C interstitial (C_i) near the interface, nitrided SiO2 on 4H-SiC polar faces (5.6 Å into the amorphous SiO2 from interface 1, the Si face, (0001), of 4H-SiC against nitrided SiO2, bonded to 1 O + 1 Si at charge +2, bonded to 1 O + 2 Si at charge -1) was studied in DFT-HSE06 (remark: one site in one model; one charge is only metastable; includes a wider rearrangement of the stack; this method missed its lab check; includes rebonding), where its vertical level above valence band of 4H-SiC (charge -1 to 0) equals 1.01 eV, its relaxation energy after the vertical transition (charge -1 to 0) equals 2.17 eV and its mass-weighted displacement ΔQ between the charge states (0/-1) equals 14.4 amu^½ Å.